DFT results

crystal & symmetry & case & theory & E$_{strain}$ [meV/atom] & average in-plane stress (tensile positive) [GPa] \\
\hline
CaZn$_7$O$_{12}$ & Im$\bar{3}$ & (001)-plane biaxial strain: +2% & SevenNet-0 (machine-learned potential) & 1.991 & 1.469 \\